DFT results

rhombohedral Ir$_{4}$Bi$_{4}$Te$_{3}$S in R3, No. 146
functional: DFT-HSE06
ΔE$_{mix}$ vs. P213 IrBiTe and P213 IrBiS: 44.34 meV per atom